DFT results

crystal & symmetry & theory & remark & ΔE$_{f}$ [eV atom⁻¹] \\
\hline
orthorhombic I5 Li1 Na1 Rb3 & Imm2, orthorhombic & r²SCAN+D3(BJ)-ATM & - & -1.8 \\
Mg2SnGeN4 & Pmn21 & SCAN+rVV10 & - & -0.7 \\
cubic Sn1 Ta3 & Pm-3n, cubic & HSE & - & -0.1 \\
CaY2InS & P4/mmm & HSE & - & -1.0 \\
monoclinic Pb5 S2 Se1 Te2 & C2/m, monoclinic & GGA-PBEsol & - & -0.5 \\
tetragonal Co1 Fe2 Mn1 & I4/mmm, tetragonal & GGA-PBEsol & doubtful & 0.0 \\
monoclinic Cd5 Se6 Zn1 & C2, monoclinic & PET-OMat-S (machine-learned potential) & - & -0.5 \\
tetragonal Cd5 S2 Te3 & I-4m2, tetragonal & PBEsol+D3(BJ) & - & -0.4 \\